First-principles data

Formula	System	Functional	Remark	Result
clean NiAl(110) slab	surface Al atom (bonded to 6 Ni and 2 Al, and to N of the adsorbate; 0.3 Å above the adsorbate-free surface's top heavy atom) beside intact adsorbed HNEt2, coverage 1.08 per nm²	r2SCAN on r2SCAN+rVV10 geometries	-	ground-state q_Bader(Al) 1.73 e; Q_Bader of Al (final state, incl. core-hole charge) 0.33 e
bare AlN(10-10)	surface Al atom (bonded to 3 N, and to C of the adsorbate; 0.1 Å above the adsorbate-free surface's top heavy atom) beside reacted CF2 (split into CF (on Al and N) and F (on Al)), coverage 1.08 per nm²	r2SCAN on r2SCAN+rVV10 geometries	other products may be lower	ground-state q_Bader(Al) 2.36 e; Q_Bader of Al (final state, incl. core-hole charge) 2.52 e
sapphire (aluminum oxide)	Nb_Al, charge +2, atom: Al with 6 O at 1.81 to 2.06 Å, 2.8 Å from the defect	DFT (r2SCAN)	-	Al Bader charge q (ground state) 2.51 e; Bader charge difference Δq of Al (defective minus pristine crystal) 0.00 e
clean RuAl(110) slab	surface Al atom (bonded to 6 Ru and 2 Al, and to O of the adsorbate; 0.1 Å above the adsorbate-free surface's top heavy atom) beside intact adsorbed CF3COOH, coverage 1.00 per nm²	r2SCAN on r2SCAN+rVV10 geometries	-	ground-state q_Bader(Al) 1.94 e; Q_Bader of Al (final state, incl. core-hole charge) 0.73 e